First-principles data

rev-vdW-DF2 gives CH3C(CH)OH* → CH3C(CH)O* + H* on Al/Rh-terminated RhAl(110) a O-H distance in the transition state (breaking bond) of 1.21 Å, a magnitude of the transition state's imaginary frequency (rigid slab) of 1039 cm-1, a net Bader charge on the adsorbate in the transition state of -0.79 e and a zero-point correction to the forward barrier of -0.16 eV. rev-vdW-DF2 predicts that the conversion of hexafluoroacetylacetonate and HCOOH to hexafluoroacetylacetone (enol) and HCOO on ruthenium (0001) (all species adsorbed) (Hhfac: hexafluoroacetylacetone (enol), hfac: hexafluoroacetylacetonate) has a O-H distance in the transition state (breaking bond) of 1.37 Å, a O-H distance in the transition state (forming bond) of 1.08 Å, a magnitude of the transition state's imaginary frequency (rigid slab) of 115 cm-1, a net Bader charge on the adsorbate in the transition state of -1.57 e and a zero-point correction to the forward barrier of -0.06 eV.